Simulation summary

dehydrated amorphous SiO2 surface exposing strained silicon atoms and bearing 1.4 free OH groups per square nanometer, F atom (bonded to Si of the surface; 0.6 Å below the adsorbate-free surface's top heavy atom) of reacted F2 (split into 2 × F (on Si)), surface concentration Γ = 0.69 nm⁻²
functional: r2SCAN ΔSCF on r2SCAN+rVV10 geometries
remark: not checked against measurements; one small patch, and a learned potential made the glass; the surface is metastable, as it has a lower form; other products may be lower
core-level F 1s binding-energy shift (relative to F bonded to F in gaseous F2): -3.93 eV
initial-state part of the F 1s shift (relative to F bonded to F in gaseous F2): -2.56 eV
final-state (screening) part of the F 1s shift (relative to F bonded to F in gaseous F2): -1.37 eV

gas-phase reaction TiI(NMe2)3 → TiI(NMe2)2 + NMe2
functional: PBE0-D3(BJ)
remark: not checked against measurements
bond dissociation enthalpy at 298 K: 319.6 kJ/mol
reaction entropy at 298 K and 1 bar: 215 J/(mol K)

gaseous ZrHCl3⁺, doublet, rearranged, cation of: trichlorohydridozirconium
functional: ωB97X-D3(BJ)
zero-point energy: 0.299 eV
lowest harmonic wavenumber: 42 cm-1
highest harmonic wavenumber: 2897 cm-1

two-atom system of uncharged Sb and Ir in free space, collision: head-on, energy: CM frame, electronic state: lowest found
functional: scalar-relativistic ωB97M-V
remark: not checked against measurements; lacks spin-orbit coupling, which matters here
distance of closest approach (at 1 eV): 1.913 Å
distance of closest approach (at 3 eV): 1.848 Å
distance of closest approach (at 10 eV): 1.706 Å
distance of closest approach (at 30 eV): 1.517 Å
distance of closest approach (at 100 eV): 1.260 Å
distance of closest approach (at 300 eV): 1.009 Å